Calculated properties

With AMSET without the carriers' screening of phonons (r2SCAN's bands fitted to HSE06's, with spin-orbit coupling), we obtain for triclinic KMo2O4 [No. 1] (temperature: 900, bands: hse06, carriers: electrons, doping: 19) a μe (AMSET, 900 K) of 4 cm²/(V s), a μe (AMSET, 900 K, second-best axis) of 0.0 cm²/(V s), a POP share of the total electron scattering rate at 900 K (pure crystal) of 94 %, an inverse electron lifetime due to polar phonons in the impurity-free crystal at 900 K of 493.8 per ps, an electron mobility at n = 10¹⁹ cm⁻³ and 900 K (AMSET) of 4 cm²/(V s) and a σ (AMSET, ne = 10¹⁹ cm⁻³, T = 900 K) of 7 S/cm. Calculations on trigonal LiZnInAsP [No. 156] with HSE06 with spin-orbit coupling where it matters, averaged at 300 K yield a direction-averaged hole mass from HSE06 of 0.47 m_e.